Computed values

Q: What does hybrid DFT (HSE06) give for LiSrBi (Pnma)?
A: The calculated energy band gap is 1.07 eV.

Task: estimate the DFT (PBEsol) result for In3ZrHf3(0001) surface (P63/m) (film thickness 5.0 Å).
Answer: surface energy per unit area 1.36 J m-2

Task: estimate the MACE-MPA-0 (machine-learned potential) result for SrAlSi2 (P-3m1).
Answer: second-order elastic constant C44 35.65 GPa and isotropic Poisson ratio (VRH) 0.286

Q: What does DFT (r2SCAN) give for AlPd2Sc4(0001) surface (R-3m) (film thickness 7.3 Å)?
A: The mean nearest-neighbor separation is 2.797 Å, the slab thickness between the outermost nuclei is 5.671 Å and the shortest interatomic distance d_min is 2.769 Å.

Q: What does r²SCAN+D3(BJ)-ATM give for CaBaSi(010) surface (Pnma) (film thickness 12.5 Å)?
A: The calculated energy band gap is 0.46 eV.

Q: What does r²SCAN-L give for Li substituting for Ga in InGaZnO4 (R3m) (1 in 7)?
A: The net μ_spin per cell is 2 μ_B and the maximum local spin moment is 0.211 μ_B.

Task: estimate the r²SCAN+SOC result for Nb5Sn (C2/m).
Answer: average DOS within approximately ±0.4 eV of the Fermi level 0.804 states/eV per atom

Task: estimate the TASK result for AlCu3Ti2(010) surface (Cmmm) (film thickness 6.3 Å).
Answer: vacuum work function 3.54 eV

Task: estimate the DFT (r2SCAN) result for Ca2RuPt3Si4 (P-4m2).
Answer: average DOS within approximately ±0.4 eV of the Fermi level 0.356 states/eV per atom

Task: estimate the DFT (PBEsol) result for the (010) surface of La2PdNiCu (P21/m) (14.5 Å film).
Answer: vacuum work function 3.13 eV

Task: estimate the DFT (PBEsol) result for the (001) surface of KCuS (Pnma) (9.3 Å film).
Answer: surface energy per unit area 0.38 J m-2

Q: What does optB88-vdW+U give for a neutral vacant U site in U2Cs2O7 (C2/m) (periodic cell with 33 atoms)?
A: The maximum local spin moment is 0.348 μ_B.